Calculated properties

formula & system & functional & remark & energy of the transition state relative to the neutral dangling bond alone, H2 in the gas and a hole at the valence edge of Si0.75Ge0.25 [eV] & energy of the final state relative to the neutral dangling bond alone, H2 in the gas and a hole at the valence edge of Si0.75Ge0.25 [eV] \\
\hline
SiO2 on pseudomorphic Si0.75Ge0.25(001) with the in-plane lattice constant of Si & Si dangling bond (backed by two Si and one Ge, a centre of the Pb family) near the interface, 0.9 Å into the Si0.75Ge0.25 from interface 1, total charge +1, reaction: Si-H + H on an anion → bare Si + H2 & r2SCAN & one path at one site in one model; a lower spin state wasn't relaxed; the same calculation in HSE06 missed its lab check & 0.66 & 0.33 \\